DFT results

Formula	Symmetry	Functional	Remark	Result
tetragonal Ga2 In1 Mg1	P4/mmm	r2SCAN	-	colour CIELAB (L*) 94; colour CIELAB (a*) 2; colour CIELAB (b*) -1; colour CIELAB (C*) 2
orthorhombic Au1 Ca1 In1	Pnma	r2SCAN	-	quadrupole coupling size (In) 137 MHz; highest NQR line (In) 22.0 MHz
monoclinic Cr2 Eu1 K1 O8	C2/m	r2SCAN	-	elastic constant (C11) 22.8 GPa; elastic constant (C12) 9.3 GPa; elastic constant (C13) 8.3 GPa; elastic constant (C22) 76.1 GPa; elastic constant (C23) 24.8 GPa; elastic constant (C33) 38.9 GPa
orthorhombic Al1 Cu5 Sc6	Cmmm	r2SCAN	metallic, and in good metals electrons carry most of the heat	bulk over shear modulus 2.17; longitudinal sound speed 5.52 km/s; transverse sound speed 2.95 km/s; mean sound speed 3.29 km/s; Debye temperature 378 K; minimum lattice thermal conductivity 0.95 W/(m K)